Simulation summary

At the PET-OMAD-S (machine-learned potential) level, PbAg2Se2 (space group P-3m1, no. 164) shows a bulk modulus of 58 GPa. According to GW (G₀W₀@PBEsol), Li2ScAlO4 (space group I-42m, no. 121) has a calculated band gap of 6.93 eV.